Simulation summary

Q: What does HSE give for the (10-10) CaPtSn surface (P-62m) (12.7 Å thin film)?
A: The density of states within about 0.2 eV of the Fermi level is 0.379 states/eV per atom.

Task: estimate the optB88-vdW result for the (11-20) Mg2YPd4Al surface (R-3m) (11.3 Å thin film).
Answer: density of states within about 0.2 eV of the Fermi level 0.471 states/eV per atom

Q: What does r²SCAN give for the (110) Ta3MnRu2 surface (P4/mmm) (6.4 Å thin film)?
A: The density of states within about 0.2 eV of the Fermi level is 0.768 states/eV per atom.

Task: estimate the HSE result for the (10-10) surface of Fe3Al (P63/mmc) (8.8 Å film).
Answer: density of states within about 0.2 eV of the Fermi level 0.278 states/eV per atom, spin polarisation near the Fermi level -16.51 % and largest spin moment on one atom 3.088 μB

Task: estimate the vdW-DF2 result for the (10-10) Mn3Rh2Pt surface (P-3m1) (3.7 Å thin film).
Answer: density of states within about 0.2 eV of the Fermi level 1.246 states/eV per atom, spin polarisation near the Fermi level 26.50 % and largest spin moment on one atom 4.281 μB

Task: estimate the r²SCAN result for the (110) AgInBi surface (F-43m) (12.0 Å thin film) (remark: doubtful).
Answer: density of states within about 0.2 eV of the Fermi level 0.523 states/eV per atom

Q: What does SCAN+rVV10 give for Zr2Rh2Ag (P4/mbm) (remark: doubtful)?
A: The density of states within about 0.2 eV of the Fermi level is 0.721 states/eV per atom.

Q: What does r²SCAN give for the (11-20) YSc2N surface (R-3m) (4.9 Å thin film)?
A: The density of states within about 0.2 eV of the Fermi level is 1.200 states/eV per atom.

Q: What does LDA give for the (010) Ca2MnBiO6 surface (C2/m) (8.3 Å thin film) (remark: not the ground state)?
A: The density of states within about 0.2 eV of the Fermi level is 0.216 states/eV per atom, the spin polarisation near the Fermi level is 92.22 % and the largest spin moment on one atom is 3.055 μB.

Task: estimate the GGA-PBEsol result for the (100) SrPd2Ge2 surface (I4/mmm) (8.7 Å thin film).
Answer: density of states within about 0.2 eV of the Fermi level 0.566 states/eV per atom

Task: estimate the GGA-PBEsol result for the (110) surface of VW (P4/nmm) (8.7 Å film).
Answer: density of states within about 0.2 eV of the Fermi level 0.948 states/eV per atom

Task: estimate the r²SCAN result for the (11-20) Hf3N surface (P6_322) (5.5 Å thin film).
Answer: density of states within about 0.2 eV of the Fermi level 0.806 states/eV per atom